First-principles data

r²SCAN with HSE06 band edges predicts that a Ti-for-Hf substitution (Ti_Hf) in zircon-type HfSiO4 (remark: such peaks were too low in GaN; this method missed its lab check on levels) has a photoluminescence peak energy for radiative recombination of a valence-band hole with the defect in charge state -1 of 3.32 eV.
r²SCAN with HSE06 band edges + a polaron self-interaction correction gives Cl on O's site in monoclinic ZrO2 [P21/c] (on the 4e site with 3 Zr + 1 O neighbours at a mean 2.21 Å) (remark: such peaks were too low in GaN; this method missed its lab check on levels) a photoluminescence peak energy for radiative recombination of a valence-band hole with the defect in charge state 0 of 4.08 eV.
r²SCAN with HSE06 band edges predicts that a Ba-for-Ga substitution (Ba_Ga) in zinc-blende GaAs [F-43m, no. 216] (remark: such peaks were too low in GaN; this method missed its lab check on levels) has a vertical emission energy for radiative electron capture by the 0 state of 0.37 eV.
r²SCAN with HSE06 band edges predicts that a Si-for-F substitution (Si_F) in cubic CaF2 (remark: an unsure finite-size correction; such peaks were too low in GaN) has a vertical emission energy for radiative electron capture by the +5 state of 2.26 eV.
r²SCAN with HSE06 band edges gives a P-for-O substitution (P_O) in ferroelectric LiNbO3 (remark: such peaks were too low in GaN; this method missed its lab check on levels) a photoluminescence peak energy for radiative recombination of a valence-band hole with the defect in charge state -1 of 2.51 eV.
r²SCAN with HSE06 band edges gives a Co-for-Al substitution (Co_Al) in YAl3N4 [Cm, no. 8] (ordered compound, not a random alloy, Wyckoff site 2a, 4 × N at d_avg = 1.96 Å) (remark: such peaks were too low in GaN; this method missed its lab check on levels) a vertical emission energy for radiative electron capture by the 0 state of 1.35 eV.
r²SCAN with HSE06 band edges gives W on Ti's site in Pb2ZrTiO6 [R3m] (remark: a charge may not be stable; such peaks were too low in GaN) a photoluminescence peak energy for radiative recombination of a valence-band hole with the defect in charge state +1 of 2.22 eV.
r²SCAN+rVV10 with HSE06 band edges predicts that a Sn-for-W substitution (Sn_W) in 2H-WS2 (remark: such peaks were too low in GaN) has a photoluminescence peak energy for radiative recombination of a valence-band hole with the defect in charge state -2 of 1.03 eV.
r²SCAN with HSE06 band edges predicts that Rh on Si's site in 4H-SiC [P63mc] (on the 2b site with 4 C neighbours at a mean 1.89 Å) (remark: such peaks were too low in GaN) has a photoluminescence peak energy for radiative recombination of a valence-band hole with the defect in charge state 0 of 1.48 eV.
r²SCAN with HSE06 band edges predicts that a Bi-for-Si substitution (Bi_Si) in beta-Si3N4 [P63/m, no. 176] (remark: a charge may not be stable; such peaks were too low in GaN; this method missed its lab check on levels) has a vertical emission energy for radiative electron capture by the 0 state of 2.93 eV.
r²SCAN with HSE06 band edges predicts that a Fe-for-Hf substitution (Fe_Hf) in HfZrO4 [Cmmm, no. 65] (remark: such peaks were too low in GaN; this method missed its lab check on levels) has a photoluminescence peak energy for radiative recombination of a valence-band hole with the defect in charge state -2 of 2.49 eV.
r²SCAN with HSE06 band edges predicts that Mo in an interstitial position (Mo_i) in wurtzite AlN [P63mc, no. 186] (remark: a lower state may be missing; an unsure finite-size correction; such peaks were too low in GaN) has a photoluminescence peak energy for radiative recombination of a valence-band hole with the defect in charge state +1 of 1.83 eV.